Simulation summary

With MACE-MPA-0 (machine-learned potential), we obtain for B19 VPt (-0.8% [010] uniaxial strain) (remark: without LO-TO splitting) a top zone-centre optical mode of 219 1/cm.
With DFT-HSE06, we obtain for Nb1 Ru3 Si2 in P4/mmm, no. 123 (remark: doubtful: it includes the strain energy of another functional's geometry) an enthalpy of formation of -0.71 eV atom⁻¹.